First-principles data

Task: estimate the r²SCAN result for the (01-11) surface of Zr8Ru2N5 (P-3m1).
Answer: workfunction 3.44 eV

Q: What does r²SCAN+rVV10 give for Hf2CO2 (P-3m1, #164)?
A: The magnetization M is 0.00 μ_B/atom.

Task: estimate the r²SCAN result for LiAlGe2N4 (I-42m, #121).
Answer: magnetization M 0.00 μ_B/atom

Q: What does r²SCAN+rVV10 give for the (10-11) surface of AcO (R-3m, #166)?
A: The workfunction is 2.89 eV.